We ran HSE06 on K4Cu3(HAsO4)2(AsO4)2 (P21/c) and found that its theoretical E_gap is 4.2 eV.
When AuLa7Br12 (P-1) is calculated with r2SCAN+rVV10, the net magnetic moment μ is 0.0 μ_B/atom.
We ran r²SCAN on Y2Ir3Zn (R-3m) and found that its mean Bader atomic volume of yttrium is 14.3 Å3, its mean Bader atomic volume of iridium is 21.8 Å3 and its mean Bader atomic volume of zinc is 12.3 Å3.
We ran r²SCAN on In2MgCa2 (C2/m) and found that its mean Bader atomic volume of calcium is 17.0 Å3, its mean Bader atomic volume of magnesium is 10.9 Å3 and its mean Bader atomic volume of indium is 50.3 Å3.